Crystal & Space group & Method & V/N [Å³/atom] \\
\hline
NaCu3TiSe4 (sodium copper titanium selenide) & Cm & HSE06 hybrid DFT & 21.8 \\